DFT results

RaAs₂O₆ in P3̄1m, No. 162, +2.4% uniaxial strain along [1-100], other dimensions held by HSE06 → average nearest-neighbor distance ⟨d_NN⟩ 1.946 Å, minimum first-shell distance around Ra 2.754 Å, longest Ra bond length in the first coordination shell 2.781 Å
Li3SbO4 in I4/mmm by RPA@r²SCAN (remark: doubtful: it includes the strain energy of another functional's geometry) → formation energy per atom -2.0 eV/atom
MoPtTi in Cmmm, No. 65 by HSE06 (remark: without LO-TO splitting) → ω_max(Γ) 293 cm⁻¹
natrochalcite-type RbH₃Cu₂S₂O₁₀ by SevenNet-0 (machine-learned potential) (remark: not the ground state) → lowest ω_opt(Γ) (< 0 if imaginary) -375.1 cm⁻¹
Fe₅Pt₄Ni in P4/mmm, No. 123 by HSEsol → magnetization M 1.9 μ_B/atom
Cd7HgS7Se in R3m, -1% uniaxial strain along [0001] by Stillinger-Weber (force field) → mean atomic volume 25 Å^3/atom
Ba₂IrCuO₆ in I4/m, No. 87 by PBEsol → theoretical band-gap energy 0.0 eV
Ni₅GaP in P4/mmm, No. 123, on the lattice of Pd5GaP by PBEsol → elastic stiffness constant C33 79.21 GPa, elastic stiffness constant C44 32.31 GPa, Hill-averaged Poisson ratio 0.144, longitudinal wave velocity of the polycrystalline aggregate 3.655 km/s, polycrystalline shear wave velocity 2.358 km/s, elastic Debye temperature θ_D 316.3 K
TiTaCo₅Pt in Pmm2, No. 25 by MS-B86bl → density of states within about 0.2 eV of the Fermi energy 0.604 states/eV per atom
MgTi₂O₄ in Fd3̄m, No. 227, -3.6% biaxial strain in the (111) plane by SOGGA → mean atomic volume 10 Å^3/atom
Rb₂LiAuH₆ in I4/mmm, No. 139, +1% uniaxial strain along [100] by GLLB-SC (remark: doubtful) → electron effective mass 1.27 m₀
Hg₂Cd₃Se₃Te₂ in R3m, No. 160 by SevenNet-0 (machine-learned potential) → formation energy per atom -0.4 eV/atom
Y₂S₂Se in C2, No. 5 by MACE-MPA-0+D3(BJ) (machine-learned potential) → formation energy per atom -2.1 eV/atom
HfZr₂TiTe₈ in P2/m, No. 10, at 2 GPa by LDA → density of states within about 0.4 eV of the Fermi energy 0.407 states/eV per atom
sodium hexafluorotantalate in P4₂/mcm, No. 132, +2.25% shear strain between [001] and [110] by PBEsol → orientationally averaged effective hole mass (harmonic average) 4.848 m₀, elastic strain energy -0.022 meV atom⁻¹, shear stress τ -0.008 GPa
HfTi₂C₂ in P3m1, No. 156, at 2.5 GPa by MN15-L → density of states within about 0.2 eV of the Fermi energy 0.316 states/eV per atom